Formula; Case; Theory; Remark; Arrhenius activation energy of molecular desorption (250 °C) [eV]; Log10 of the rate constant of molecular desorption in s⁻¹ (150 °C); Log10 of the rate constant of molecular desorption in s⁻¹ (250 °C); Log10 of the rate constant of molecular desorption in s⁻¹ (350 °C); Log10 of the rate constant of molecular desorption in s⁻¹ (450 °C)
methyl-terminated amorphous SiO2 with residual OH (2.8 Si-CH3 and 1.4 OH per nm²), a model of SiOCH; MoCl5 adsorbed, 1.45 nm² cell; transition-state theory on HSE06-D3(BJ)//r2SCAN+rVV10; "not checked against measurements; one patch of a glass that a learned potential made; the slab may have a lower form"; 0.76; 8.4; 10.1; 11.3; 12.1